Calculated properties

Calculations on Fe$_{2}$OsAl$_{2}$Si$_{3}$ (P$\bar{1}$) (temperature: 300) with DFT (r2SCAN) yield a highest principal lattice thermal conductivity (LTC) at 300 K from an r2SCAN phonon BTE calculation of 9.29 W/m-K, an isotopically pure average lattice thermal conductivity at 300 K (r2SCAN, BTE) of 8.71 W/m-K, a four-phonon scattering fraction for heat-carrying modes at 300 K from the Boltzmann transport equation with r2SCAN of 3.0 %, a Λ at κ$_{cum}$/κ$_{L}$ = 0.5 (r2SCAN phonon BTE, 300 K) of 69.5 nm, a κ$_{lat}$ along the a axis at 300 K from the phonon Boltzmann equation in r2SCAN of 8.98 W/m-K and a lattice contribution to the thermal conductivity along b at 300 K (Boltzmann transport, r2SCAN meta-GGA) of 8.90 W/m-K.
With r²SCANh, we obtain for LaTaO$_{4}$ (lanthanum tantalate) (Pbca) a magnetization M of 0.0 μB per atom.
With Boltzmann equation in PET-MAD, on a structure that the potential relaxed and DFT didn't, we obtain for tetragonal Mg2BaKSiAs (P4mm, No. 99) (temperature: 300) a coherence (tunnelling) conductivity normalised to total κ$_{L}$ at 300 K (BTE, MLIP force constants) of 2.12 %, a four-phonon scattering fraction for heat-carrying phonons at 300 K (BTE, MLIP) of 7.6 %, a cutoff MFP giving half of the total lattice thermal conductivity at 300 K by the BTE with a machine-learned force field of 37.3 nm, a lattice thermal conductivity κ$_{a}$ at 300 K (Boltzmann transport, ML potential) of 4.27 W/m-K, a b-axis lattice thermal conductivity at 300 K (machine-learned interatomic potential, phonon BTE) of 4.27 W/m-K and a phonon thermal conductivity along the c axis at 300 K from the BTE with an ML potential of 1.90 W/m-K.
Calculations on Ti$_{6}$SiN$_{4}$ (Cmcm) with linear response in r²SCAN yield an electron-phonon coupling constant λ of 0.56.
Calculations on the LuCu$_{6}$Ta$_{7}$O$_{22}$(10$\bar{1}$) surface (C2) with r²SCAN+U yield a surface energy γ of 1.0 J/m2.
Calculations on CaAlO(BO$_{3}$) (Ccc2) with DFT (r2SCAN) yield a magnetization M of 0.0 μB per atom.
With r²SCANh, of the electrons alone, at long wavelengths, we obtain for Cs$_{2}$RbHf$_{3}$Ge$_{3}$SbO$_{16}$ (Cc) a birefringence of 0.011 and an optical refractive index of 1.574.
With DFT (r2SCAN), we obtain for the cubic pyrochlore cadmium pyroniobate(111) surface a surface energy γ of 1.2 J/m2.
Calculations on Cu4Hg2Zn (R-3) with a learned potential, at 300 K with vibrations, on a structure that the potential relaxed and DFT didn't yield a mean atomic volume at T = 300 K from a machine-learned force field with lattice vibrations of 14.86 Å³/atom.
Calculations on Ti$_{2}$Rh$_{5}$Ga (Pbam) with DFT (r2SCAN) yield a r2SCAN plasma frequency of 2.91 eV, a 300 K resistivity of 8-nm-wide square nanowires calculated with the r²SCAN functional of 51.7 μΩ cm, a r2SCAN electron-phonon resistivity at 77 K in the Ziman approximation of 6.96 μΩ cm, a Drude relaxation time at 300 K (r2SCAN) of 12.2 fs, a r2SCAN phonon-limited TCR at 300 K of 0.365 % per K and a ρ$_{max}$/ρ$_{min}$ over crystal directions of 1.83.
Calculations on FePt$_{2}$SbO$_{8}$ (Imm2) with Boltzmann equation in the hybrid HSE06 yield an off-diagonal share of the lattice thermal conductivity at 300 K in an HSE06 BTE calculation of 0.74 % and an average phonon linewidth-to-frequency ratio at 300 K from the Boltzmann transport equation with HSE06 of 0.60 %.
With Boltzmann equation in PET-MAD, on a structure that the potential relaxed and DFT didn't, we obtain for ordered Mg$_{0.5}$Zn$_{0.5}$Te (P$\bar{4}$m2) (temperature: 300) a coherence (tunnelling) conductivity normalised to total κ$_{L}$ at 300 K (BTE, MLIP force constants) of 0.44 %, a four-phonon scattering fraction for heat-carrying phonons at 300 K (BTE, MLIP) of 21.0 %, a cutoff MFP giving half of the total lattice thermal conductivity at 300 K by the BTE with a machine-learned force field of 238.5 nm, a lattice thermal conductivity κ$_{a}$ at 300 K (Boltzmann transport, ML potential) of 15.37 W/m-K, a b-axis lattice thermal conductivity at 300 K (machine-learned interatomic potential, phonon BTE) of 15.37 W/m-K and a phonon thermal conductivity along the c axis at 300 K from the BTE with an ML potential of 12.89 W/m-K.
Calculations on Ti3Nb4MoC8 (P-4m2) with DFT (r2SCAN) yield a density ρ of 6.85 g cm⁻³, a cohesive energy of the solid of 7.35 eV per atom and a DOS(E$_{F}$) of 0.353 per eV per atom.
With hybrid DFT (HSE06), we obtain for NaLiCa4Sb2O2 (P-4m2) an electron Fermi-surface complexity factor calculated with the HSE06 hybrid functional of 2.2, a smallest principal electron effective mass (HSE06) of 0.24 m_e, a HSE06 electron effective mass along the heaviest direction of 5.18 m_e, a HSE06 minimum direct CB1–CB2 splitting near the CBM of 0.24 eV, an assured HSE06 conduction-band complexity factor of 2.2 and an assured electron density-of-states effective mass (HSE06) of 0.59 m_e.
With r²SCAN+rVV10, we obtain for NaCuAl2Te4 (C2/m) a density ρ of 4.51 g cm⁻³, an energy relative to the most stable decomposition products of 70 meV per atom and a cohesive energy of the solid of 3.38 eV per atom.
Calculations on yttrium zirconate pyrochlore with r²SCAN0 yield a computed minimum direct band gap of 5.64 eV, a density ρ of 5.50 g cm⁻³ and an energy relative to the most stable decomposition products of 52 meV per atom.